r2SCAN+U run on FeV(PO4)2 in P1 finished: magnetic moment per atom = 0.1 Bohr magnetons per atom
r2SCAN+rVV10 run on monoclinic barium thorium plutonium sulfide (Ba2ThPuS6) in P21/c finished: magnetic moment per atom = 0.4 Bohr magnetons per atom
DFT (r2SCAN) run on hexagonal Y-Ni compound Y7Ni3 in P63mc finished: magnetic moment per atom = 0.2 Bohr magnetons per atom
r2SCAN+rVV10 run on triclinic C16H32Co3N6O16S2 in P-1 finished: magnetic moment per atom = 0.0 Bohr magnetons per atom